| Compound | Space group | Case | Method | Result |
|---|---|---|---|---|
| Cu2MoO4 | I-42d | temperature: 300 | Boltzmann equation in PET-MAD, on a structure that the potential relaxed and DFT didn't | MLIP-predicted mean relative line width of the phonon modes at 300 K from the Peierls-Boltzmann equation 27.85 % |
| AgCuO2 | P21/c | temperature: 300 | Boltzmann equation in PET-MAD, on a structure that the potential relaxed and DFT didn't | MLIP-predicted mean relative line width of the phonon modes at 300 K from the Peierls-Boltzmann equation 1.22 %; relative coherence contribution to the lattice thermal conductivity at 300 K (BTE, machine-learned potential) 1.74 %; relative contribution of four-phonon processes to the scattering of heat-carrying modes at 300 K, from the Boltzmann transport equation with a machine-learned potential 14.6 %; phonon mean free path at 50% cumulative lattice thermal conductivity at 300 K (BTE, machine-learning potential) 15.8 nm |
| germylpotassium (KGeH3) | Pnma | temperature: 300 | Boltzmann equation in PET-MAD, on a structure that the potential relaxed and DFT didn't | MLIP-predicted mean relative line width of the phonon modes at 300 K from the Peierls-Boltzmann equation 13.76 % |
| CsPbVO4 | P212121 | temperature: 300 | Boltzmann equation in PET-MAD, on a structure that the potential relaxed and DFT didn't | MLIP-predicted mean relative line width of the phonon modes at 300 K from the Peierls-Boltzmann equation 12.12 % |
| Cs3NaCu2Si3Te9 | P213 | temperature: 300 | Boltzmann equation in PET-MAD, on a structure that the potential relaxed and DFT didn't | MLIP-predicted mean relative line width of the phonon modes at 300 K from the Peierls-Boltzmann equation 11.61 % |
| LaInSe2 | R-3m | temperature: 300 | Boltzmann equation in PET-MAD, on a structure that the potential relaxed and DFT didn't | MLIP-predicted mean relative line width of the phonon modes at 300 K from the Peierls-Boltzmann equation 14.66 % |
| AgCu2Cd2V3O12 | I41/a | temperature: 300 | Boltzmann equation in PET-OMat, on a structure that the potential relaxed and DFT didn't | MLIP-predicted mean relative line width of the phonon modes at 300 K from the Peierls-Boltzmann equation 8.58 % |
| Cs2HgGeTe4 | C2/c | temperature: 300 | Boltzmann equation in PET-MAD, on a structure that the potential relaxed and DFT didn't | MLIP-predicted mean relative line width of the phonon modes at 300 K from the Peierls-Boltzmann equation 9.50 % |
| GeIr2Te3 | P21 | temperature: 300 | Boltzmann equation in PET-MAD, on a structure that the potential relaxed and DFT didn't | MLIP-predicted mean relative line width of the phonon modes at 300 K from the Peierls-Boltzmann equation 0.27 %; relative coherence contribution to the lattice thermal conductivity at 300 K (BTE, machine-learned potential) 0.45 %; relative contribution of four-phonon processes to the scattering of heat-carrying modes at 300 K, from the Boltzmann transport equation with a machine-learned potential 2.4 %; phonon mean free path at 50% cumulative lattice thermal conductivity at 300 K (BTE, machine-learning potential) 90.1 nm |
| CuAuInAlTe4 | I-4 | temperature: 300 | Boltzmann equation in PET-MAD, on a structure that the potential relaxed and DFT didn't | MLIP-predicted mean relative line width of the phonon modes at 300 K from the Peierls-Boltzmann equation 13.34 % |
| CuZnGa3As4 | P-4m2 | temperature: 300 | Boltzmann equation in PET-MAD, on a structure that the potential relaxed and DFT didn't | MLIP-predicted mean relative line width of the phonon modes at 300 K from the Peierls-Boltzmann equation 9.60 % |
| BiMnGaO5 | Pbam | temperature: 300 | Boltzmann equation in PET-OMat, on a structure that the potential relaxed and DFT didn't | MLIP-predicted mean relative line width of the phonon modes at 300 K from the Peierls-Boltzmann equation 2.68 %; relative coherence contribution to the lattice thermal conductivity at 300 K (BTE, machine-learned potential) 17.06 %; relative contribution of four-phonon processes to the scattering of heat-carrying modes at 300 K, from the Boltzmann transport equation with a machine-learned potential 7.5 %; phonon mean free path at 50% cumulative lattice thermal conductivity at 300 K (BTE, machine-learning potential) 26.0 nm |
| Ag2HgTeI2 | Cmc21 | temperature: 300 | Boltzmann equation in PET-MAD, on a structure that the potential relaxed and DFT didn't | MLIP-predicted mean relative line width of the phonon modes at 300 K from the Peierls-Boltzmann equation 11.98 % |